DFT results

When a N_i^{×} center in Cu2RhSe4 [P2/m] (28-atom host supercell) is calculated with DFT (r2SCAN), the DOS near EF (about ±0.4 eV) is 0.360 states/eV per atom. When a V_Rh^{×} center in Zr2RhPt3Si4 [P-4m2] (40-atom host supercell) is calculated with HSE12s, the DOS near EF (about ±0.4 eV) is 0.227 states/eV per atom. We ran DFT (LDA) on SnGe7 [Imm2] and found that its DOS near EF (about ±0.4 eV) is 0.072 states/eV per atom. When TaW3S4Se4 [Imm2] is calculated with r2SCAN+D3(BJ), the DOS near EF (about ±0.4 eV) is 0.264 states/eV per atom. When an Ag_Hf^{×} center in HfAgZn [P-62m] (27-atom host supercell) is calculated with DFT-PBEsol, the DOS near EF (about ±0.4 eV) is 0.568 states/eV per atom. When Fe2PdB2 [P4/mbm] is calculated with DFT (r2SCAN), the DOS near EF (about ±0.4 eV) is 0.560 states/eV per atom, the DOS spin polarization near EF is -42.27 %, the isotropic shear modulus μ (Hill approximation) is 101.7 GPa, the E_Hill is 263.4 GPa, the elastic stiffness coefficient c11 is 372.2 GPa and the elastic stiffness coefficient c12 is 164.4 GPa. When a neutral V-on-Ga antisite in VMnGa [I4mm] (27-atom cell) is calculated with hybrid DFT (HSE06), the DOS near EF (about ±0.4 eV) is 0.462 states/eV per atom. We ran r2SCAN+SOC on a C_B center (site 1 of 3) in NbVMo2B4 [Amm2] (1 of 12 replaced) and found that its DOS near EF (about ±0.4 eV) is 0.412 states/eV per atom. When EuMg2Sb2 [P-3m1] is calculated with DFT (r2SCAN), the DOS near EF (about ±0.4 eV) is 1.244 states/eV per atom, the DOS spin polarization near EF is 98.48 % and the max. atomic spin moment ms is 6.578 Bohr magnetons. When A15 Nb3Sn [Pm-3n] is calculated with DFT-PBEsol, the DOS near EF (about ±0.4 eV) is 1.171 states/eV per atom. We ran DFT-PBEsol on Sr2Au7Zn [P-4m2] and found that its DOS near EF (about ±0.4 eV) is 0.388 states/eV per atom. When an In_Ge center in Mn3Ge [P63/mmc] (1 of 6 replaced) is calculated with hybrid DFT (HSE06), the DOS near EF (about ±0.4 eV) is 0.502 states/eV per atom, the DOS spin polarization near EF is -54.06 %, the net μ_spin per cell is 75.67 Bohr magnetons and the max. atomic spin moment ms is 4.282 Bohr magnetons.